Simulation summary

Formula & Space group & Case & Method & Remark & Result \\
\hline
NaGa$_2$H$_7$ & P2$_1$/c & - & r²SCAN & - & net magnetic moment μ 0.00 μB/atom \\
La$_2$CuFeO$_6$ & P2$_1$/c & - & r²SCAN+U & - & mean atomic volume 11.8 Å3/atom \\
Mg$_2$MnZn & F$\bar{4}$3m & - & r²SCAN & - & mean atomic volume 17.3 Å3/atom \\
Mn$_3$Si$_2$Te$_6$ & P$\bar{3}$1c & - & r²SCAN & - & mean atomic volume 28.1 Å3/atom \\
2H-NbSe2 & P63/mmc & - & vdW-DF-cx & - & sliding energy barrier 4.35 meV/Å²; interlayer slip barrier (harder-to-shear interface if there are two) 4.35 meV/Å² \\
LiNi$_2$SbO$_6$ & R3 & - & r²SCAN & the magnetic order is undecided & highest magnetic moment on any atom 1.53 μB; ferromagnetic stabilization energy relative to the lowest competing magnetic order 0.0 meV per magnetic atom \\
BaCu$_2$P$_4$ & Fddd & - & r²SCAN & - & E$_{form}$ -0.58 eV atom⁻¹ \\
LiLa$_4$CoO$_8$ & C2/m & - & r²SCAN+U & - & calculated direct gap E$_g$^dir 2.80 eV \\
CrFe$_2$GaGe$_2$ & Amm2 & - & r²SCAN & - & E$_{form}$ -0.01 eV atom⁻¹ \\
KCuHfTe$_3$ & Cmcm & - & HSE06 & - & calculated band gap 0.32 eV \\
AuSc$_2$F$_8$ & C2/m & - & r²SCAN+rVV10 & - & theoretical density 3.81 g/cm3; cohesive energy (E$_{coh}$) 5.08 eV atom⁻¹ \\
Li$_2$YScO$_4$ & P2$_1$/m & - & r²SCAN & - & calculated band gap 4.85 eV \\
V$_3$F$_7$ & C2/c & - & r²SCAN+rVV10 & - & highest magnetic moment on any atom 2.06 μB; magnetization 0.00 T; ferromagnetic stabilization energy relative to the lowest competing magnetic order -13 meV per magnetic atom \\
SrCaMn$_2$O$_6$ & P312 & double counting: following, kelvin: 600 & PBEsol+DMFT at 600 K & - & minimum of the magnetic-ion character at the VBM and at the CBM (DMFT, 0 if gapless or if the gap is set by a wide band) 60 % \\
Gd10Mg4Zn5 & I4/m & - & r²SCAN & - & highest magnetic moment on any atom 7.38 μB; magnetization 1.88 T; magnitude of the spin polarization at the Fermi level 3 %; ferromagnetic stabilization energy relative to the lowest competing magnetic order 1 meV per magnetic atom \\
MnFeS$_2$ & I$\bar{4}$2d & - & r²SCAN & - & theoretical density 3.62 g/cm3; energy relative to competing phases 26 meV atom⁻¹; cohesive energy (E$_{coh}$) 4.26 eV atom⁻¹ \\
olivine-type Li$_2$ZnI$_4$ & - & - & r²SCAN+rVV10 & - & theoretical density 4.49 g/cm3; energy relative to competing phases 1 meV atom⁻¹; cohesive energy (E$_{coh}$) 2.60 eV atom⁻¹ \\
Be$_2$AlF$_7$ & R$\bar{3}$m & - & r²SCAN & - & mean atomic volume 13.7 Å3/atom \\
Li$_2$PtS$_3$ & C2/m & - & r²SCAN & - & gravimetric O$_2$ uptake in the first step 21.0 % \\
ZnBe$_2$CrN$_4$ & Pmn2$_1$ & - & G0W0@r²SCAN & - & smallest direct energy gap from single-shot GW with r²SCAN orbitals and eigenvalues 2.64 eV; difference between the direct and fundamental band gaps (G0W0 from r2SCAN) 0.14 eV \\
GdMgAg & P$\bar{6}$2m & - & r²SCAN & - & theoretical density 6.69 g/cm3; energy relative to competing phases -41 meV atom⁻¹; D(E$_F$) 0.76 per eV per atom \\
VO & P-62m & - & HSE06 & - & highest magnetic moment on any atom 1.97 μB; magnetization 0.00 T \\
Rb2YCuSb2 & P-4m2 & - & r²SCAN & - & mean atomic volume 34.1 Å3/atom \\
CsLiCd$_5$O$_6$ & Cm & - & r²SCAN & - & theoretical density 5.97 g/cm3; energy relative to competing phases 70 meV atom⁻¹; cohesive energy (E$_{coh}$) 3.17 eV atom⁻¹ \\